Calculations on AuCu3Mg4 (space group #123) with PBEsol yield an energy of formation of -0.20 eV per atom. Calculations on Al3Ti2W (space group #164) with r2SCAN yield an energy of formation of -0.27 eV per atom.